{"compound": "TaSiC₂", "space_group": "No. 186", "method": "DFT-PBE", "density of states within about 0.2 eV of the Fermi energy [states/eV per atom]": 0.356}
{"compound": "MnCo₃Ni", "space_group": "No. 160", "method": "MEAM (force field)", "remark": "without LO-TO splitting", "ω_max(Γ) [1/cm]": 276}
{"compound": "Ru₃NiSi₄", "space_group": "No. 6", "method": "PBEsol+SOC", "density of states within about 0.2 eV of the Fermi energy [states/eV per atom]": 0.424}
{"compound": "ordered BaZr₀.₅Hf₀.₅O₃", "space_group": "No. 123", "method": "DFT-PBEsol", "formation energy per atom [eV/atom]": -3.44}
{"compound": "SrAgSF", "space_group": "No. 129", "method": "PET-OMAD-S (machine-learned potential)", "cell volume per atom [A^3/atom]": 18.1}
{"compound": "NbV₂In", "space_group": "No. 40", "system": "+0.75% isotropic strain within the (001) plane", "method": "DFT-PBEsol", "density of states within about 0.2 eV of the Fermi energy [states/eV per atom]": 1.366}
{"compound": "LiBaH3", "space_group": "Pm-3m", "method": "PBE+D3", "cell volume per atom [A^3/atom]": 12.5}
{"compound": "CaVS3", "space_group": "P4mm", "system": "no spin", "method": "DFT-PBEsol", "remark": "doubtful: it includes the strain energy of another functional's geometry", "ΔE with respect to the FM-initialized state [meV per V atom]": 114.5}
{"compound": "In₃AlGaN₂As₃", "space_group": "No. 8", "method": "DFT (LDA)", "remark": "doubtful: it includes the strain energy of another functional's geometry", "formation energy per atom [eV/atom]": -0.32}
{"compound": "Zn₃GaAlO₆", "space_group": "No. 160", "system": "+3% axial strain in the [0001] direction", "method": "DFT-PBE", "electron band mass [m_e]": 0.22}
{"compound": "PrNi₂B₂C", "space_group": "No. 139", "system": "-1.2% isotropic strain within the (110) plane", "method": "DFT-PBEsol", "cell volume per atom [A^3/atom]": 10.7}
{"compound": "ordered Ge₀.₅Sn₀.₅SSe", "system": "2D slab, both in-plane lattice constants changed by +1.2%", "method": "DFT-PBEsol", "remark": "doubtful: the gap is so narrow that the bands may be inverted", "direction-averaged hole mass mh (harmonic mean) [m_e]": 0.358}
{"compound": "D022 Mn₃Ga", "space_group": "No. 139", "method": "DFT-r2SCAN", "total magnetic moment per atom [μB per atom]": 0.47, "experiment": "saturation moment per atom = 0.26 μB (D022)"}
{"compound": "Al₂B₂N₃Sb", "space_group": "No. 8", "method": "DFT (LDA)", "cell volume per atom [A^3/atom]": 13.2}
{"compound": "LiInHf₂O₆", "space_group": "No. 25", "method": "DFT-PBEsol", "electron band mass [m_e]": 0.54}
{"compound": "LiSbSeTe", "system": "sheet", "method": "DFT-PBEsol", "formation energy per atom [eV/atom]": -0.47}